Computed values

When the (100) surface of In3SbTe2 (Immm) (8.6 Å film) is calculated with DFT (r2SCAN), the D(E) averaged from about 0.2 eV below to about 0.2 eV above E$_{F}$ is 0.257 states/eV per atom. When ordered AgAl$_{0.25}$Ga$_{0.75}$S$_{2}$ (C2, No. 5) is calculated with PET-OMAD-S (machine-learned potential), the transverse wave speed c$_{T}$ in a polycrystalline solid is 2.099 km/s and the θ$_{D}$ from elastic constants is 255.7 K. We ran PET-OMat-S (machine-learned potential) on KGeVCl6 (P312) (remark: without LO-TO splitting) and found that its highest phonon wavenumber at q = 0 (without LO–TO splitting) is 293 cm-1. When an isolated sheet of Ga$_{5}$InTe$_{4}$S$_{2}$ (Cm, No. 8) (1 layer) is calculated with PBEsol+D3(BJ), the theoretical bandgap energy is 1.56 eV.